DFT results

According to r2SCAN ΔSCF, an O atom (neighbours Zn at 1.89 Å (which has 3 O), Zn at 1.96 Å (4 O), Zn at 2.00 Å (4 O), Zn at 2.10 Å (4 O); 2.46 Å from the defect) at an O vacancy (charge +2; the missing O was bonded to 1 In, 1 Ga and 2 Zn; nearest metals Ga at 1.9 Å, Zn at 2.3 Å, Zn at 2.3 Å, In at 2.8 Å and Zn at 3.4 Å) in amorphous oxide with a metal composition of In:Ga:Zn = 1:3:2 (remark: not checked against measurements; a learned potential made the glass; without the cell's charged background, about 0.2 eV higher per unit of positive charge) has a ΔBE(O 1s) relative to the O mean in the defect-free film of 0.00 eV.

According to transition-state theory with Eckart tunneling on ωB97M-V//ωB97X-D3(BJ), gas-phase abstraction from Ga(C2H5)3 by CH3 to form Ga(CH3CH)(C2H5)2 and CH4 has a log10 of the fraction of collisions leading to reaction at 100 °C (high-pressure limit) of -8.2, a log10 of the fraction of collisions leading to reaction at 200 °C (high-pressure limit) of -7.3, a log10 of the fraction of collisions leading to reaction at 300 °C (high-pressure limit) of -6.7 and a log10 of the fraction of collisions leading to reaction at 400 °C (high-pressure limit) of -6.2.

According to HSE06, interstitial Pt in cubic La2O3 in Ia-3 (remark: a lower state may be missing; spin-orbit coupling matters here, and is left out; less sure for a partly filled d or f shell; r2SCAN misplaces the host's 4f levels; the host's gap may be too narrow; the guest may have taken a host atom's site; this method missed its lab check) has an E(0/−2) - E_VBM of 3.96 eV and an E_CBM - E(0/−2) of 0.99 eV.

According to r2SCAN, a Mg_Hf-Cu_i pair in monoclinic hafnium oxide (charge -1, atom: O with 2 Hf at 2.02 to 2.11 Å, 1 Mg at 2.10 Å and 1 Cu at 2.16 Å, 2.1 Å from the defect) has a QTAIM atomic charge of O in the ground state of -1.33 e and a shift in the QTAIM atomic charge of O from its value in the defect-free crystal of -0.03 e.